Calculated properties

DFT (PBE) predicts that the C_{Si}^{×} defect (site 2 of 3) in V2Si3C5 in P3m1 (40-atom supercell) has a mean outward shift of the defect site's first shell of neighbours of -0.212 Å and a largest shift of a host atom of 0.367 Å.
DFT-LDA gives the V_{Hf}^{×} defect (16-fold site) in Ni2Hf3Si3 in Cmcm (48-atom supercell) a mean outward shift of the defect site's first shell of neighbours of -0.021 Å and a largest shift of a host atom of 0.139 Å.
r2SCAN meta-GGA predicts that the V_{Y}^{×} defect in Ir2YSi2 in I4/mmm (25-atom supercell) has a mean outward shift of the defect site's first shell of neighbours of -0.002 Å and a largest shift of a host atom of 0.046 Å.
DFT (PBE) gives the Si_{Co}^{×} defect in NiCo2Si6 in Immm (36-atom supercell) a mean outward shift of the defect site's first shell of neighbours of 0.129 Å and a largest shift of a host atom of 0.142 Å.
DFT (PBEsol) gives the La_{Nb}^{×} defect (site 2 of 2) in Nb2YLaO8 in C2 (24-atom supercell) a mean outward shift of the defect site's first shell of neighbours of 0.394 Å and a largest shift of a host atom of 0.548 Å.
DFT (PBE) predicts that the V_{O}^{×} defect (site 2 of 2) in LaSi2NbO8 in I-4m2 (36-atom supercell) has a mean outward shift of the defect site's first shell of neighbours of -0.093 Å and a largest shift of a host atom of 0.210 Å.
DFT (PBEsol) predicts that a neutral C vacancy (site 2 of 3) in Si2CGe in Pm (24-atom cell) has a mean outward shift of the defect site's first shell of neighbours of -0.194 Å and a largest shift of a host atom of 1.129 Å.
DFT (PBE) gives the V_{Mg}^{×} defect (site 1 of 2) in SnMg2SiN4 in I-4 (32-atom supercell) a mean outward shift of the defect site's first shell of neighbours of 0.202 Å and a largest shift of a host atom of 0.204 Å.